Within PBEsol, a neutral Ca-on-Ti antisite in CaTiO3 [R-3] (40-atom cell) is found to have a net spin moment of the cell of 2 μB and a largest spin moment on one atom of 0.436 μB.
Within vdW-DF-C09, Ni<sub>Ag</sub> in AgCu<sub>2</sub>PS<sub>4</sub> [Pmn2<sub>1</sub>] (on 1 of 4 sublattice sites) is found to have a net spin moment of the cell of 1 μB and a largest spin moment on one atom of 0.667 μB.
Within HSEsol, neutral v<sub>Eu</sub> in europium hafnate pyrochlore (44-atom simulation cell) is found to have a net spin moment of the cell of 39 μB and a largest spin moment on one atom of 5.972 μB.
Au<sub>Nb</sub> in layered lithium niobite (on 1 of 8 sublattice sites) was studied in MGGAC, where its net spin moment of the cell equals 1.999 μB and its largest spin moment on one atom equals 0.344 μB.
Within r²SCAN+D3(BJ), Mo<sub>Te</sub> (site 2 of 5) in gallium telluride Ga<sub>7</sub>Te<sub>10</sub> [R32] (on 1 of 20 sublattice sites) is found to have a net spin moment of the cell of 4 μB and a largest spin moment on one atom of 3.172 μB.
Al<sub>Hg</sub> (site 3 of 3) in magnesium cadmium mercury sulfide MgCd<sub>4</sub>Hg<sub>3</sub>S<sub>8</sub> [P3m1] (on 1 of 9 sublattice sites) was studied in AM05 (remark: doubtful), where its net spin moment of the cell equals 0.000 μB and its largest spin moment on one atom equals 0.000 μB.
Within vdW-DF, Te substituting for Sb in Ca4Sb2S [I-42d] (1 in 8) (remark: doubtful) is found to have a net spin moment of the cell of 0.000 μB and a largest spin moment on one atom of 0.000 μB.
Ga<sub>Zn</sub> (site 5 of 5) in Mg<sub>3</sub>Zn<sub>5</sub>S<sub>5</sub>Te<sub>3</sub> [P3m1] (on 1 of 15 sublattice sites) was studied in r2SCAN (remark: doubtful: the moment doesn't fit the electron count, so bands are partly filled on this k-mesh), where its net spin moment of the cell equals 0.875 μB and its largest spin moment on one atom equals 0.207 μB.
Within LDA, N<sub>O</sub> (site 4 of 7) in magnesium zinc oxide Mg<sub>4</sub>Zn<sub>3</sub>O<sub>7</sub> [Imm2] (7.14% N doping) is found to have a net spin moment of the cell of 1 μB and a largest spin moment on one atom of 0.422 μB.
Within r2SCAN, neutral Bi<sub>I</sub> in a sheet of Bi<sub>2</sub>O<sub>2</sub>BrI (24-atom simulation cell) (remark: doubtful) is found to have a net spin moment of the cell of 2 μB and a largest spin moment on one atom of 1.177 μB.
Within WC, H<sub>O</sub> in scheelite-type yttrium orthovanadate (6.25% H doping) is found to have a net spin moment of the cell of 1 μB and a largest spin moment on one atom of 0.860 μB.
Ge<sub>C</sub> in manganese carbonate [P2/c] (on 1 of 6 sublattice sites) was studied in PBEsol (remark: not the ground state), where its net spin moment of the cell equals 30 μB and its largest spin moment on one atom equals 4.264 μB.
Within PBEsol+SOC, Rh<sub>Sn</sub> in rock-salt tin telluride [Fm-3m] (on 1 of 16 sublattice sites) (remark: doubtful) is found to have a net spin moment of the cell of 0.977 μB.
Within r2SCAN, a neutral Ni-on-Ti antisite in BaTiNiP2 [I-4m2] (25-atom cell) (remark: doubtful: the moment doesn't fit the electron count, so bands are partly filled on this k-mesh) is found to have a net spin moment of the cell of 2.787 μB and a largest spin moment on one atom of 0.553 μB.
Cu-site vanadium in chalcostibite copper antimony disulfide (on 1 of 8 sublattice sites) was studied in N12, where its net spin moment of the cell equals 1.938 μB and its largest spin moment on one atom equals 1.696 μB.
Neutral v<sub>In</sub> (site 3 of 3) in yttrium scandium indium nitride YSc<sub>2</sub>In<sub>3</sub>N<sub>6</sub> [Pmm2] (24-atom simulation cell) was studied in PBEsol+SOC (remark: doubtful), where its net spin moment of the cell equals 0.144 μB and its largest spin moment on one atom equals 0.023 μB.